{"compound": "ordered In0.75Al0.25As", "space_group": "#121", "system": "point defect As(Al) (q = 0), 40-atom simulation cell, with respect to the elemental phases", "method": "LDA", "remark": "doubtful", "energy of formation [eV]": 2.21}
{"compound": "TiSn3S6Te2", "space_group": "#156", "system": "point defect Cl(S) (site 3 of 6), site fraction 1/24", "method": "rVV10", "remark": "doubtful", "density of electronic states g(E) within roughly 0.4 eV on either side of the Fermi level [states/eV per atom]": 0.399}
{"compound": "ordered In0.25Al0.75N", "space_group": "#6", "system": "point defect V(N) (q = 0) (site 6 of 8), 32-atom simulation cell, with respect to the elemental phases", "method": "LDA", "remark": "doubtful: it includes the strain energy of another functional's geometry", "energy of formation [eV]": 5.15}
{"compound": "TiV5Ag8", "space_group": "#38", "method": "GGA-PBEsol", "remark": "doubtful", "ΔEf [eV/atom]": 0.29}
{"compound": "CsLiMnTe2", "space_group": "#119", "system": "point defect V(Mn) (q = 0), periodic cell with 45 atoms", "method": "PBEsol+DMFT", "remark": "not the ground state", "max. long-lived d moment (PM state) [μ_B]": 4.777, "largest instantaneous d-shell magnetic moment [μ_B]": 4.802}
{"compound": "AgH3NBr", "space_group": "#11", "method": "GGA-PBEsol", "ΔEf [eV/atom]": -0.44}
{"compound": "Rb2MgCl2I2", "space_group": "#139", "system": "point defect S(I), site fraction 1/10", "method": "GGA-PBEsol", "net spin magnetisation per cell [μ_B]": 1, "max. atomic spin moment ms [μ_B]": 0.613}
{"compound": "InGaAl5P7", "space_group": "#160", "system": "point defect V(Al) (q = 0) (site 2 of 5), periodic cell with 42 atoms", "method": "GGA-PBEsol", "remark": "doubtful", "net spin magnetisation per cell [μ_B]": 0.999, "max. atomic spin moment ms [μ_B]": 0.067}
{"compound": "Cr5Al", "space_group": "P4/mmm", "system": "(101) surface, 8.2 Å film", "method": "PBEsol+DMFT", "computed band gap Eg [eV]": 0.00}
{"compound": "VSnO2", "space_group": "#166", "system": "(11-20) facet, thickness t = 9.1 Å", "method": "r²SCAN", "mean NN distance [Å]": 1.999, "distance between the top and bottom atomic planes of the slab [Å]": 8.149, "separation of the closest pair of atoms [Å]": 1.789}
{"compound": "TaP", "space_group": "#109", "system": "(100) facet, thickness t = 6.6 Å", "method": "r²SCAN", "surface formation energy [J/m^2]": 2.84}
{"compound": "Sr5InGa5", "space_group": "#187", "method": "vdW-DF2", "density of electronic states g(E) within roughly 0.4 eV on either side of the Fermi level [states/eV per atom]": 0.565}
{"compound": "ZrVS4", "space_group": "#7", "system": "point defect Br(S) (site 3 of 4), site fraction 1/16", "method": "HSE", "net spin magnetisation per cell [μ_B]": 5, "max. atomic spin moment ms [μ_B]": 1.699}
{"compound": "Zr2AlN", "space_group": "#166", "system": "point defect V(Zr) (q = 0), periodic cell with 52 atoms", "method": "HISS", "density of electronic states g(E) within roughly 0.4 eV on either side of the Fermi level [states/eV per atom]": 0.291}
{"compound": "HfPt2S6", "space_group": "#148", "method": "PET-OMAD-S+D3(BJ) (machine-learned potential)", "remark": "doubtful: it relaxed to a cell whose proportions differ from the given one's by over 8%; without LO-TO splitting", "highest phonon wavenumber at q = 0 (without LO–TO splitting) [cm^-1]": 346}
{"compound": "CuIn3", "space_group": "#11", "system": "(110) facet, thickness t = 3.5 Å", "method": "GGA-PBEsol", "workfunction [eV]": 4.04}
{"compound": "TeSe5", "space_group": "#5", "system": "(100) facet, thickness t = 5.3 Å", "method": "HSE06@PBE", "computed smallest direct gap [eV]": 1.516}
{"compound": "ScCoFeGe2", "space_group": "#119", "system": "(100) facet, thickness t = 7.7 Å", "method": "EV93", "density of electronic states g(E) within roughly 0.2 eV on either side of the Fermi level [states/eV per atom]": 0.785, "DOS spin polarization near EF [%]": -33.23, "max. atomic spin moment ms [μ_B]": 2.392}
{"compound": "FeB4", "space_group": "#194", "system": "(10-10) facet, thickness t = 9.9 Å", "method": "HSE", "computed band gap Eg [eV]": 0.00, "measured": "bulk FeB4 (phase not stated): band gap 0 eV (a metal, no gap)"}
{"compound": "RhWO5", "space_group": "#51", "method": "AM05", "computed band gap Eg [eV]": 0.00}
{"compound": "La2PdZnO6", "space_group": "#148", "system": "point defect Ga(Zn), site fraction 1/4", "method": "r²SCAN", "computed largest energy gap near the Fermi level [eV]": 1.322, "computed ε(lowest unoccupied) − ε(highest occupied) [eV]": 0.000}
{"compound": "K2TlVSe4", "space_group": "#121", "system": "(001) facet, thickness t = 11.4 Å", "method": "GGA-PBEsol", "surface formation energy [J/m^2]": 0.22}
{"compound": "Au4Ag5In", "system": "thin film exposing the (100) face, ca. 7 Å thick, in the ordered crystal's own setting, outermost Ag sites occupied by Cu", "method": "TM", "workfunction [eV]": 4.53}
{"compound": "CaLa2P", "system": "thin film exposing the (11-20) face, ca. 8 Å thick, in the ordered crystal's own setting, outermost Ca sites occupied by Mg", "method": "LDA", "computed band gap Eg [eV]": 0.00}
{"compound": "Hf2ZrRhAu2Al3", "space_group": "#38", "system": "(010) facet, thickness t = 17.4 Å", "method": "r²SCAN", "density of electronic states g(E) within roughly 0.2 eV on either side of the Fermi level [states/eV per atom]": 0.468}
{"compound": "Cd5ZnS5Se", "space_group": "#8", "system": "point defect Li(i) (q = 0), 36-atom simulation cell, with respect to the elemental phases", "method": "GGA-PBEsol", "remark": "doubtful", "energy of formation [eV]": 0.07}
{"compound": "Cu2HgGeS2Se2", "space_group": "#42", "method": "r2SCAN+D3(BJ)-ATM", "ΔEf [eV/atom]": -0.36}
{"compound": "Cs4LiNi5S8", "space_group": "#8", "system": "large pair separation", "method": "r2SCAN+rVV10", "remark": "doubtful", "net spin magnetisation per cell [μ_B]": 1.974}
{"compound": "BaPbMgF6", "space_group": "#63", "method": "r²SCAN", "remark": "doubtful: the cell and its end members may not have kept one structure", "mixing enthalpy with respect to I4/mmm Ba2MgF6 and I4/mmm Pb2MgF6 [meV atom⁻¹]": -18.23}
{"compound": "Zr5Ge3", "space_group": "#193", "system": "point defect Sb(Ge), site fraction 1/12", "method": "GGA-PBEsol", "density of electronic states g(E) within roughly 0.4 eV on either side of the Fermi level [states/eV per atom]": 0.565}
{"compound": "YNpH4", "space_group": "#123", "method": "vdW-DF2", "density of electronic states g(E) within roughly 0.4 eV on either side of the Fermi level [states/eV per atom]": 0.638, "DOS spin polarization near EF [%]": 53.28, "max. atomic spin moment ms [μ_B]": 3.822, "mixing enthalpy with respect to Fm-3m NpH2 and Fm-3m YH2 [meV atom⁻¹]": -4.898}
{"compound": "ordered In0.75Ga0.25Sb0.5As0.5", "space_group": "#38", "method": "GGA-PBEsol", "computed band gap Eg [eV]": 0.00}